First-principles data

CoCp adsorbed on Co/Si-terminated CoSi(100) / rev-vdW-DF2 / nearest surface Si distance from adsorbate Co 2.21 angstrom / shortest Co_ads–Co_surf distance 2.60 angstrom / longest intra-adsorbate Co-C bond length 2.10 angstrom / r_max(C–C), adsorbate-internal bonds 1.44 angstrom
Co(CO)₃(NO) adsorbed on the Si-terminated CoSi₂(111) surface pre-covered by 2.7 Co nm⁻², 1.12 nm² surface supercell / rev-vdW-DF2 (remark: an adsorbed state may be short-lived; it may split as it lands) / nearest surface Si distance from adsorbate Co 2.41 angstrom / shortest Co_ads–Co_surf distance 2.45 angstrom / nearest surface Co distance from adsorbate C 2.01 angstrom / nearest surface Si distance from adsorbate C 2.38 angstrom / nearest surface Co distance from adsorbate O 2.13 angstrom / nearest surface Co distance from adsorbate N 1.79 angstrom